Calculated properties

formula  space group  case  functional  remark  result
SiCl₂I₂* dissociation to SiClI₂* + Cl* on Ni-terminated δ-Ni₂Si(100) (cell axes ordered b < a < c)  -  -  harmonic transition-state theory on r2SCAN+rVV10//rev-vdW-DF2  the same calculation in rev-vdW-DF2 missed its lab check on barriers; the saddle is mainly another motion than the bond's breaking  log10 of the forward rate constant in s⁻¹ (200 °C) 8.8; log10 of the forward rate constant in s⁻¹ (300 °C) 9.5; log10 of the forward rate constant in s⁻¹ (400 °C) 10.0; log10 of the reaction probability per collision from the gas (300 °C) 0.0
CF₄ adsorbed on the W(110) surface  -  -  rev-vdW-DF2  -  zero-point energy change on adsorption 0.02 eV; net Bader charge on the adsorbate -0.05 e; work function change on adsorption (one adsorbate per 1.14 nm²) -0.07 eV; highest harmonic wavenumber of the adsorbate 1188 cm-1
amorphous HfO2 with 6.7 OH per nm²  -  C atom (bonded to 3 H and N; one of 2 alike) of intact adsorbed SiMe3(NMe2), coverage 0.84 per nm²  HSE06 ΔSCF on r2SCAN+rVV10 geometries  its lab check passed, but had no case like this; one small patch, and a learned potential made the glass  core-level C 1s binding energy (from the vacuum level of the adsorbate-free surface, calibrated to one measured line) 290.10 eV
an interstitial O2 molecule in amorphous In-Ga-Zn oxide (In:Ga:Zn = 4:2:3)  -  mean over sites beside voids  DFT-HSE06  a learned potential made the glass; not checked against measurements, and a related check on crystals missed  transition level below conduction band (-1/-2) 0.28 eV; transition level below conduction band (0/-2) 0.54 eV; transition level below conduction band (0/-1) 0.79 eV
clean Si(001)-(2×1) surface  -  band of the antisymmetric Si-H stretch of SiH3 bonded to Ge (2 modes per cell) at the reacting site after the step SiH4(g) → SiH3* + H* (at neighbouring atoms of two dimers in one row (bare Si and bare Ge)), in-plane cell area of 2.4 nm²  r2SCAN+rVV10  the product may have lower forms  harmonic wavenumber (intensity-weighted mean) 2226 cm-1; anharmonic wavenumber (Morse estimate) 2149 cm-1; harmonic wavenumber with D in place of H 1609 cm-1
reaction Ru(OH)F₄* + H* → RuF₄* + H₂O* on the Ru(0001) surface  -  -  harmonic transition-state theory on r2SCAN+rVV10//rev-vdW-DF2  the same calculation in rev-vdW-DF2 missed its lab check on barriers; the saddle is only one stage's, and another may be higher; DFT didn't follow the whole path  log10 of the forward rate constant in s⁻¹ (200 °C, per site at unit coverages) 0.1; log10 of the forward rate constant in s⁻¹ (300 °C, per site at unit coverages) 2.5; log10 of the forward rate constant in s⁻¹ (400 °C, per site at unit coverages) 4.2; log10 of the backward rate constant in s⁻¹ (300 °C, per site at unit coverages) 4.9
HCOOH* fragmentation step giving HCO* + OH* on an Ir(211) slab  -  -  r2SCAN+rVV10//rev-vdW-DF2  not checked against measurements  reaction energy (each species adsorbed separately) -1.03 eV
diffusion of the Al self-interstitial along the coincidence interface of Al-terminated θ-CuAl2(001) with TiN(001)  -  near-coincidence 1:4 cell, rotated through 0°, TiN layer under 0.3% and 0.3% in-plane strain  RPBE  the same calculation in r2SCAN missed its lab check; an idealized interface; the defect's lowest form includes an antisite, and might come apart  segregation energy from the same defect in bulk CuAl2 (negative if bound) -0.94 eV
cubic AlAs  -  silicon incorporated on the aluminum sublattice, q = +1, without phonon-carrier scattering  r2SCAN + T-matrix and Boltzmann transport  this method missed its lab check on dopants that give free carriers; the defect's scattering is probably a little low  lattice thermal conductivity at 300 K (1e17 defects/cm³) 100 W/(m K); lattice thermal conductivity at 300 K (1e18 defects/cm³) 100 W/(m K); lattice thermal conductivity at 300 K (1e19 defects/cm³) 96.3 W/(m K); lattice thermal conductivity at 300 K (1e20 defects/cm³) 75.3 W/(m K); lattice thermal conductivity at 300 K (1e21 defects/cm³) 39.6 W/(m K)
the gas-phase reaction Ir(CH2CHCHCH2)Cp → Ir(CH2CHCHCH2) + Cp  -  -  a collision-limit estimate on ωB97M-V//PBE0-D3(BJ) with Lindemann falloff  not checked against measurements  log10 of an upper bound on the rate constant in s⁻¹ (300 °C, in 100 Pa of N2) -27.3
wurtzite AlN with Mg on 8.33% of the cation sites and Hf on 8.33% of the cation sites  -  (0001) film at +3% biaxial strain, one quasi-random Al40Mg4Hf4N48 cell  r2SCAN+rVV10  -  effective coordination number of N 3.9; mean bond length of N 1.940 Å
unsupported (01-12) slab of corundum-type α-Al₂O₃ (space group R-3c) containing 8 cation layers  -  indices based on a 4.8 × 4.8 × 13.0 Å unit cell, bare surfaces  r2SCAN+rVV10  not checked against measurements  mean bond length of O bound to 3 cations (at the surface) 1.84 Å; mean Bader charge of O bound to 3 cations (at the surface) -1.65 e; mean bond length of O bound to 4 cations (at the surface) 1.93 Å; mean Bader charge of O bound to 4 cations (at the surface) -1.68 e
amorphous InGaZnO4  -  In atom (bonded to 5 O; 3.36 Å from the defect) at interstitial H (charge +1; as a hydroxyl; nearest metals Ga at 2.3 Å, Zn at 2.5 Å, Zn at 2.5 Å, In at 2.6 Å and Zn at 2.7 Å)  HSE06 on r2SCAN geometries  such values missed their lab check, which had only other elements; a learned potential made the glass  quadrupole coupling C_Q of ¹¹⁵In 244 MHz
CH₂NH* dissociation to CH₂N* + H* at the (111) surface of platinum  -  -  r2SCAN+rVV10//rev-vdW-DF2  the same calculation in rev-vdW-DF2 missed its lab check  activation barrier from the adsorbed reactant 1.33 eV; energy of the transition state relative to the gas-phase reactant -0.58 eV
HfO₂, orthorhombic Pbca, antipolar, V_O site fraction 3.12%, uncompensated  -  in its most stable orientation for a coherent match to the (001) plane of the polar polymorph under 0% biaxial strain, Hf₃₂O₆₂ supercell  HSE06 on r2SCAN+rVV10 geometries  not checked against measurements  energy relative to the polar Pca21 film -13.2 meV per formula unit
gas-phase dissociation ZnEtI → ZnI + C2H5  -  -  ωB97M-V//ωB97X-D3(BJ)  not checked against measurements  bond dissociation energy at 0 K 2.81 eV
SiO₂/Si(110) interface  -  Si atom (bonded to 5 O at 1.65 to 1.83 Å; 1.8 Å from the defect's centre; 4.7 Å into the amorphous SiO2 from the interface) at an O dangling bond (backed by one Si) (charge -1; 5.8 Å into the amorphous SiO2 from the interface) in a stack  PBEsol ΔSCF on HSE06 geometries  atoms' shifts narrowly missed their lab check; one small model of the interface; atoms move off their sites; the frozen core made Si's shifts 12% too large in test molecules; includes this model's interface dipole  core-level Si 2p binding-energy shift (relative to the mean line inside the Si without the defect) 2.66 eV; initial-state part of the Si 2p shift (relative to the mean line inside the Si without the defect) 0.50 eV; final-state (screening) part of the Si 2p shift (relative to the mean line inside the Si without the defect) 2.16 eV
gas-phase reaction CrCp2 + H2O → CrCp(OH) + CpH  -  -  r2SCAN-D4//PBE0-D3(BJ)  not checked against measurements; the saddle lies below the separated products; a ground state's spin is unsure; the products need a change of spin; the barrier from the reactants' complex may be much higher  activation enthalpy at 298 K (one step, from separated reactants) 104.1 kJ/mol
CoSi₂  #225  free-standing (100) nanofilm (thickness 1.24 nm), 9-atomic-layer slab, Si termination on both surfaces, ordered H overlayer adsorbed on the upper one at a coverage of 7.1 atoms/nm²  DFT-r2SCAN  not checked against measurements  adsorption energy per H atom (against ½ H2, negative if bound, without zero-point energy) -0.67 eV
decomposition of surface-bound cyclo[CH(SiI₃)CHCHCHCH] to surface cyclopentadienyl and surface SiI₃ on Mo₃Si(110) terminated by Si  -  -  harmonic transition-state theory on RPBE//rev-vdW-DF2  -  log10 of the forward rate constant in s⁻¹ (200 °C) 3.2; log10 of the forward rate constant in s⁻¹ (300 °C) 4.9; log10 of the forward rate constant in s⁻¹ (400 °C) 6.1; log10 of the backward rate constant in s⁻¹ (300 °C, per site at unit coverages) -0.3; log10 of the reaction probability per collision from the gas (300 °C) -9.0
zinc-blende GeSi  #216  zirconium incorporated on the germanium sublattice, ordered structure, neutral charge state, off-center Zr  DFT-r2SCAN  -  displacement of Zr from the lattice site 0.89 Å
Sn-doped Sr₂TiO₄ (Ruddlesden-Popper phase, 2 Ti replaced per 4 formula units)  -  lowest arrangement found, stress-free, space group Cmmm, the ideal Ruddlesden-Popper cell's axes a ≤ b  PBEsol on r2SCAN+rVV10 geometries  this method missed its lab check; its symmetry isn't settled  optical permittivity along a 4.38; optical permittivity along b 4.38; optical permittivity along c 4.42
In-Ga-Zn oxide (amorphous, 3:1:2 metal atomic ratio)  -  O atom (bonded to 2 In and 1 Zn; 3.18 Å from the defect) at interstitial H (charge -1; as H on metal; nearest metals Zn at 1.7 Å, Zn at 1.7 Å, In at 3.0 Å, In at 3.2 Å and Ga at 3.3 Å)  LAK on r2SCAN geometries  such values missed their lab check; a learned potential made the glass; the structure isn't a minimum in HSE06; usually not the lowest form at this charge; includes a lasting rearrangement of the glass  quadrupole coupling C_Q of ¹⁷O 3.65 MHz
In-Ga-Zn oxide (amorphous, 5:1:3 metal atomic ratio)  -  Zn atom (bonded to 4 O; 3.66 Å from the defect) at an O vacancy (charge 0; the missing O was bonded to 3 In and 1 Ga; nearest metals In at 2.0 Å, In at 2.1 Å, In at 2.3 Å, Ga at 2.6 Å and In at 3.5 Å)  LAK on r2SCAN geometries  such values missed their lab check; a learned potential made the glass; it may ionize in a larger cell  quadrupole coupling C_Q of ⁶⁷Zn -22.1 MHz
adsorbed SiI₂ on Si/Ti-terminated Ti₅Si₃(0001)  -  -  optB88-vdW//rev-vdW-DF2  the same calculation in rev-vdW-DF2 missed its lab check on binding energies; the program warned about an electronic state; some starts fell apart, so it may be short-lived  harmonic free energy of adsorption at 10 Pa (200 °C) -2.50 eV; harmonic free energy of adsorption at 10 Pa (300 °C) -2.23 eV; harmonic free energy of adsorption at 10 Pa (400 °C) -1.96 eV
O₂ adsorbed on Rh(111) already carrying 6.0 CO adsorbates per square nanometre  -  in-plane cell area 1.01 nm²  rev-vdW-DF2  this method missed its lab check on clean surfaces; an adsorbed state may be short-lived  change in adsorption energy from the clean surface (positive if weaker) 0.22 eV
3C-SiC  #216  silver incorporated on the silicon sublattice  DD-RSH-CAM  -  zero phonon line (hole capture at charge -1) 1.78 eV; relaxation energy (hole capture at charge -1) 0.27 eV; mean phonon energy (hole capture at charge -1) 84 meV; lower bound on the Huang Rhys factor (hole capture at charge -1) 3.2; classical barrier to nonradiative capture (hole capture at charge -1) 2.11 eV; emission peak if radiative (hole capture at charge -1) 1.51 eV
HF adsorbed on fluorinated MgO(111), with 13.1 bridging F per nm²  -  coverage 1.09 per nm², intact  r2SCAN+rVV10  not checked against measurements  adsorption energy (negative if bound) -0.16 eV
SiF₃N(CH₃)₂* → N(CH₃)₂* + SiF₃* on Si-terminated TaSi₂(10-12)  -  -  harmonic transition-state theory on RPBE//rev-vdW-DF2  the reactant is unbound in this method, so this means little  log10 of the forward rate constant in s⁻¹ (200 °C) 5.2; log10 of the forward rate constant in s⁻¹ (300 °C) 6.3; log10 of the forward rate constant in s⁻¹ (400 °C) 7.1
pristine RuAl(110)  -  surface Ru atom (bonded to 6 Al and 4 Ru, and to Ta and Cl of the adsorbate; 0.1 Å above the adsorbate-free surface's top heavy atom; one of 2 alike) beside reacted TaCl5 (split into Cl4Ta (on Al and Ru) and Cl (on Al and Ru)), coverage = 1.00/nm2  r2SCAN+rVV10  other products may be lower  shortest bond length Ru-Al 2.59 Å; longest bond length Ru-Al 2.69 Å; shortest bond length Ru-Ru 2.81 Å; longest bond length Ru-Ru 3.07 Å; bond length Ru-Ta (to the adsorbate) 2.49 Å; bond length Ru-Cl (to the adsorbate) 2.50 Å
surface reaction Al(CH₃)₃I(ads) + ScI₂(ads) → Al(CH₃)₂I(ads) + Sc(CH₃)I₂(ads) on Al/Sc-terminated Al₃Sc(111)  -  -  rev-vdW-DF2  the saddle is only one stage's, and another may be higher; DFT didn't follow the whole path  Al-C distance in the transition state (breaking bond) 3.22 Å; C-Sc distance in the transition state (forming bond) 2.28 Å; magnitude of the transition state's imaginary frequency (rigid slab) 64 cm-1; net Bader charge on the adsorbate in the transition state -0.53 e; zero-point correction to the forward barrier -0.04 eV
Al(N(CH₃)₂)2(ads) on Al₃Ti(110) (Al termination)  -  -  rev-vdW-DF2  -  net Bader charge on the adsorbate -0.75 e; work function change on adsorption (one adsorbate per 1.4 nm²) -0.87 eV; highest harmonic wavenumber of the adsorbate 2979 cm-1